Simulation summary

crystal & space group & theory & energy above hull (E$_{hull}$) [meV per atom] & atomization energy per atom [eV atom⁻¹] & density [g/cm^3] & E$_{form}$ (SOC) [eV atom⁻¹] \\
\hline
BaSrCdBiSb & Cmc2$_1$ & r²SCAN+rVV10 & 50 & 3.13 & 6.04 & -0.957 \\